Simulation summary

At the HISS level, a neutral silicon-site vacancy (v(Si)) (next to 8 Mo and 2 Si) in tantalum vanadium molybdenum silicide TaVMo8Si6 [C2, #5] (32-atom cell) shows a density of states within about 0.4 eV of the Fermi energy of 0.462 states/eV per atom. According to r2SCAN, the hafnium vanadium tungsten oxide HfVW2O10 [Cm, #8] has a heat of formation of -2.63 eV per atom. According to PBEsol, the (010) surface of Au4InSn2 [Pbam] (15.6 Å film) has a specific surface energy of 0.70 J/m^2. At the N12 level, a neutral selenium-site vacancy (V(Se)) (site 1 of 5) in ordered In0.5Ga0.5S0.375Se0.625 [P3m1, #156] (48-atom cell, from the pure elements) (remark: doubtful: it includes the strain energy of another functional's geometry) shows a defect formation energy of 1.62 eV. According to HSE06, the (010) face of magnesium yttrium telluride MgY2Te4 [C2/m, #12] (8.5 Å film) has an electron affinity (EA) of 3.64 eV. According to HSE03, the (100) surface of NbW4 [C2/m] (19.4 Å film) has a density of states within about 0.2 eV of the Fermi energy of 0.412 states/eV per atom. According to HSE06, a titanium-for-molybdenum substitution (Ti(Mo)) in magnesium molybdenum silicide MgMo2Si2 [P4/mbm, #127] (1 in 12) has a substitution energy E_sub of -0.22 eV. According to r2SCAN, a CGeSi2(100) slab [C2, #5] (17.2 Å film) has an electron affinity (EA) of 4.67 eV. According to PBEsol, neutral tin on the indium site (Sn(In)) in indium tin selenide InSn2Se4 [I-42d, #122] (28-atom cell) has a density of states within about 0.4 eV of the Fermi energy of 0.347 states/eV per atom. At the HSE06 level, intermetallic Au3Mg2Cu2 [I4mm, #107] shows a density of states within about 0.4 eV of the Fermi energy of 0.263 states/eV per atom. At the HSE06 level, an antimony-for-arsenic substitution (Sb(As)) in AsLa2Se [Pmmn, #59] (1 in 8) shows a density of states within about 0.4 eV of the Fermi energy of 0.304 states/eV per atom. At the PBE0 level, CaMgP2SeTe5 [P1, #1] shows a calculated Eg of 2.71 eV. According to HSE06, an intermetallic Ag3ZnIn8(111) slab [Pm-3m, #221] (7.5 Å film) has an E_vac − EF of 3.95 eV. According to PBEsol+SOC, the (100) face of uranium cobalt phosphide UCoP2 [P4/nmm, #129] (3.7 Å film) has a specific surface energy of 1.71 J/m^2. At the TM level, an antimony-for-sulfur substitution (Sb(S)) in galena (PbS) (12.5% Sb) (remark: doubtful) shows a total magnetization of the cell of 0.172 Bohr magnetons and a maximum local spin moment of 0.028 Bohr magnetons. According to SevenNet-0 (machine-learned potential), an intermetallic InAl8(100) slab [I4/mmm, #139] (13.2 Å film) has a specific surface energy of 0.55 J/m^2. At the r2SCAN+rVV10 level, a platinum-for-iridium substitution (Pt(Ir)) (next to 6 Hf, 4 Ir and 2 Mg) in intermetallic MgHf5Ir6 [C2/m, #12] (1 in 12) shows a density of states within about 0.4 eV of the Fermi energy of 0.526 states/eV per atom. At the r2SCAN level, a Ba2O2SeTeZn2(11-20) slab [P3m1, #156] (8.4 Å film) shows an electron affinity (EA) of 1.77 eV. According to r2SCAN+rVV10, a nanosheet of ordered GeS1.5Se0.5 has an ionisation energy of 6.14 eV. At the LDA level, a sodium-for-platinum substitution (Na(Pt)) (site 1 of 3) in platinum sulfide PtS [P42/m, #84] (1 in 16) (remark: doubtful: it includes the strain energy of another functional's geometry) shows a substitution energy E_sub of 0.38 eV. At the PBEsol level, a cobalt-for-zinc substitution (Co(Zn)) in stannite Cu2GeS4Zn [I-42m, #121] (1 in 4) shows a total magnetization of the cell of 3 Bohr magnetons and a maximum local spin moment of 1.937 Bohr magnetons. At the r2SCAN level, a neutral Ru vacancy (site 2 of 2) in Nb5Ru3 [P4/mmm] (32-atom cell) shows an average displacement of first-nearest-neighbor atoms away from the defect site of -0.073 Å and a maximum host-atom displacement Δr_max of 0.081 Å. At the r2SCAN+rVV10 level, the tantalum chromium selenide Ta2CrSe6 [C2/m, #12] (remark: doubtful: it includes the strain energy of another functional's geometry) shows a heat of formation of -0.85 eV per atom. According to r2SCAN, Fe substituting for Co in YCo2Si2 [I4/mmm] (25% Fe) has a density of states within about 0.4 eV of the Fermi energy of 0.477 states/eV per atom. According to r2SCAN+SOC, a neutral Pd-on-Cu antisite (site 1 of 2) in Pd3Cu3Sn2 [Pmm2] (32-atom cell) has a density of states within about 0.4 eV of the Fermi energy of 0.348 states/eV per atom. At the PBEsol level, a (001) thin film of intermetallic Fe4Al3 (about 10 Å thick ({100} on the underlying cubic axes), with Ga for the outermost Al) shows a density of states within about 0.2 eV of the Fermi energy of 0.690 states/eV per atom, a spin polarisation near the Fermi level of -19.63 % and a maximum local spin moment of 2.167 Bohr magnetons. At the PBEsol level, O substituting for F (site 1 of 3) in NiBF5 [C2/c] (1 in 20) (remark: not the ground state) shows a substitution energy E_sub of 2.21 eV. According to r2SCAN+SOC, Zr2TaGe2 [P4/mbm] has a density of states within about 0.2 eV of the Fermi energy of 0.400 states/eV per atom. According to HSE06, an intermetallic Zr4PtCu(110) slab [P4/mmm, #123] (9.3 Å film) (remark: doubtful: it includes the strain energy of another functional's geometry) has a specific surface energy of 1.82 J/m^2. At the r2SCAN+SOC level, intermetallic La2AgCu [P4/mmm, #123] shows a density of states within about 0.2 eV of the Fermi energy of 0.906 states/eV per atom and an average electron speed at the Fermi level of 4.153 10⁵ m/s. At the HSE06 level, a gallium-for-aluminum substitution (Ga(Al)) (site 2 of 3) in intermetallic La2Ir3CuAl4 [C222, #21] (1 in 12) shows a density of states within about 0.4 eV of the Fermi energy of 0.492 states/eV per atom. According to HSE06+D3, a bromine-for-iodine substitution (Br(I)) in γ-H4IN (1 in 8) has a calculated largest gap near EF of 4.788 eV and a calculated occupied-unoccupied gap of 4.788 eV.